Simulation summary

[B3LYP-D4/C-PCM] first intermediate in the aqueous cleavage of the Si-N bond of SiF3-N(SiH3)2 (a cluster model of silicon nitride) by F⁻ with NH4⁺, 3 further explicit waters, etchant at 1 mol/L, its parts already together, associative path; at this point: adduct: d(Si–N) for the bond to the leaving group = 1.731 Å
[B3LYP-D4/C-PCM] fourth intermediate in the aqueous cleavage of the Si-N bond of Si(NH2)2F-NHSiH3 (a cluster model of silicon nitride) by HF, 6 further explicit waters, etchant at 1 mol/L, associative path; at this point: adduct: d(Si–N) for the bond to the leaving group = 1.810 Å, Si–O bond distance (new bond) = 1.746 Å, angle between the newly bound group and the leaving group at the reaction center = 91 deg
[B3LYP-D4/C-PCM] second transition state in the aqueous cleavage of the Si-N bond of Si(NH2)3-N(SiH3)2 (a cluster model of silicon nitride) by two HF, 3 further explicit waters, etchant at 1 mol/L, its parts already together, associative path; at this point: 2 H transfers: d(Si–N) for the bond to the leaving group = 1.755 Å, abs(ν_imag) = 975 cm-1
[B3LYP-D4/C-PCM] fifth intermediate in the aqueous cleavage of the Si-N bond of Si(NH2)2F-NHSiH3 (a cluster model of silicon nitride) by HF2⁻, 1 further explicit water, etchant at 1 mol/L, associative path; at this point: adduct: d(Si–N) for the bond to the leaving group = 2.107 Å
[B3LYP-D4/C-PCM] fourth transition state in the aqueous cleavage of the Si-N bond of Si(NH2)2F-NHSiH3 (a cluster model of silicon nitride) by water (helped by H3PO4), 3 further explicit waters, etchant at 1 mol/L, associative path; at this point: 2 H transfers: d(Si–N) for the bond to the leaving group = 1.820 Å, abs(ν_imag) = 209 cm-1
[B3LYP-D4/C-PCM] second transition state in the aqueous cleavage of the Si-N bond of SiF3-N(SiH3)2 (a cluster model of silicon nitride) by water (helped by F⁻), 3 further explicit waters, etchant at 1 mol/L, associative path; at this point: Si-O forms: d(Si–N) for the bond to the leaving group = 1.746 Å, abs(ν_imag) = 81 cm-1, interatomic distance r(Si-O) for the developing bond = 2.828 Å, angle θ between the incipient bond and the bond to the leaving group (LG) = 178 deg
[B3LYP-D4/C-PCM] the fourth transition state in the aqueous cleavage of the Si-N bond of Si(NHSiH3)F2-NHSiH3 (a cluster model of silicon nitride) by HF2⁻, 3 further explicit waters, etchant at 1 mol/L, associative path; at this point: Si-N breaks: d(Si–N) for the bond to the leaving group = 2.912 Å, abs(ν_imag) = 78 cm-1
[B3LYP-D4/C-PCM] first transition state in the aqueous cleavage of the Si-N bond of Si(NHSiH3)2F-NHSiH3 (a cluster model of silicon nitride) by HF with H3PO4, 3 further explicit waters, etchant at 1 mol/L, its parts already together, associative path; at this point: Si-F forms and H transfer: d(Si–N) for the bond to the leaving group = 1.817 Å, abs(ν_imag) = 75 cm-1, interatomic distance r(Si-F) for the developing bond = 2.688 Å, angle θ between the incipient bond and the bond to the leaving group (LG) = 78 deg
[B3LYP-D4/C-PCM] second transition state in the aqueous cleavage of the Si-N bond of Si(NH2)2F-NHSiH3 (a cluster model of silicon nitride) by F⁻, 4 further explicit waters, etchant at 1 mol/L, associative path; at this point: 2 H transfers: d(Si–N) for the bond to the leaving group = 1.765 Å, abs(ν_imag) = 925 cm-1
[B3LYP-D4/C-PCM] fifth intermediate in the aqueous cleavage of the Si-N bond of Si(SiH3)(NH2)2-NHSiH3 (a cluster model of silicon-rich nitride) by HF, 3 further explicit waters, etchant at 1 mol/L, associative path; at this point: adduct: d(Si–N) for the bond to the leaving group = 2.063 Å
[B3LYP-D4/C-PCM] second transition state in the aqueous cleavage of the Si-N bond of Si(OH)-NH at a corner of the cage Si4(NH)6, whose other corners bear H (a cluster model of silicon nitride) by H3PO4, 3 further explicit waters, etchant at 1 mol/L, associative path; at this point: Si-N breaks: d(Si–N) for the bond to the leaving group = 2.377 Å, abs(ν_imag) = 103 cm-1
[B3LYP-D4/C-PCM] the first intermediate in the aqueous cleavage of the Si-N bond of Si(OH)3-NHSi(CH3)3 (a cluster model of SiCN) by F⁻, 3 further explicit waters, etchant at 1 mol/L, associative path; at this point: adduct: d(Si–N) for the bond to the leaving group = 1.750 Å, Si–F bond distance (new bond) = 1.784 Å, angle between the newly bound group and the leaving group at the reaction center = 89 deg
[B3LYP-D4/C-PCM] sixth transition state in the aqueous cleavage of the Si-N bond of Si(NH2)3-NHSiH3 (a cluster model of silicon nitride) by water (helped by ethylenediamine), 3 further explicit waters, etchant at 1 mol/L, associative path; at this point: Si-N breaks: d(Si–N) for the bond to the leaving group = 2.523 Å, abs(ν_imag) = 125 cm-1
[B3LYP-D4/C-PCM] fourth transition state in the aqueous cleavage of the Si-N bond of Si(OSiH3)(NH2)2-NHSiH3 (a cluster model of silicon oxynitride) by acid hydrolysis with H3O⁺, 3 further explicit waters, etchant at 1 mol/L, associative path; at this point: Si-O forms: d(Si–N) for the bond to the leaving group = 1.732 Å, abs(ν_imag) = 53 cm-1, interatomic distance r(Si-O) for the developing bond = 2.563 Å, angle θ between the incipient bond and the bond to the leaving group (LG) = 177 deg
[B3LYP-D4/C-PCM] second transition state in the aqueous cleavage of the Si-N bond of Si(NHSiH3)2(OH)-NHSiH3 (a cluster model of silicon nitride) by water (helped by H2PO4⁻), 3 further explicit waters, etchant at 1 mol/L, associative path; at this point: H transfer: d(Si–N) for the bond to the leaving group = 1.878 Å, abs(ν_imag) = 395 cm-1
[B3LYP-D4/C-PCM] second intermediate minimum on the reaction profile for Si–N scission by H2F3⁻ in the water-solvated silicon nitride model cluster SiF3-N(SiH3)2, 3 further explicit waters, etchant at 1 mol/L, associative path; at this point: adduct: d(Si–N) for the bond to the leaving group = 1.825 Å